compound & space group & system & method & remark & result \\
\hline
potassium hexafluoroiridate(V) (KIrF$_6$) & R$\bar{3}$m & (11$\bar{2}$0) face, 3.8 Å film & r²SCAN+SOC & - & largest spin moment on one atom 1.086 μB; largest orbital moment on one atom, in size 0.280 μB \\
CuAuO$_2$ & P2$_1$/m & - & rev-vdW-DF2 & - & formation energy -0.34 eV/atom \\
Ca2BiTaO6 & R-3 & Zr substituting for Bi, 1 in 4 & AM05 & doubtful & net spin moment of the cell 0.183 μB; largest spin moment on one atom 0.026 μB \\
MgLa$_2$Pt$_3$Zn$_4$ & P$\bar{4}$m2 & neutral lanthanum-on-zinc antisite (site 2 of 3), 30-atom cell, from the pure elements & hybrid DFT (HSE06) & doubtful: it includes the strain energy of another functional's geometry & formation energy 0.79 eV \\